crystal, symmetry, functional, electron effective mass [m₀]
Al₂Ga₃BP₆, "Pmm2, no. 25", r2SCAN meta-GGA, 0.37
AgAl₃As₂Se₂, "P-4m2, no. 115", r2SCAN meta-GGA, 0.16
BeZn3SeTe3, Pmm2, PBEsol+SOC, 0.13
MgLu₂HfO₆, "R-3, no. 148", r2SCAN meta-GGA, 0.49
CsMg₄Bi₃, "P4/mmm, no. 123", PBEsol+D3(BJ), 0.31
Sr₂ZnO₂ClBr, "I4mm, no. 107", PBEsol+D3, 0.35
Sn₃PtO₈, "Immm, no. 71", MVS, 0.36
BaSrAg4S4, C2/m, DFT (PBEsol), 0.15
LaSbO₃, "R3m, no. 160", DFT (PBEsol), 0.79
Rb2SeCl4I2, I4/m, TASK, 0.58
RbH₂PO₃S, "Cm, no. 8", r2SCAN meta-GGA, 0.44
Pb₆HgSe₃Te₄, "R3m, no. 160", HISS, 0.62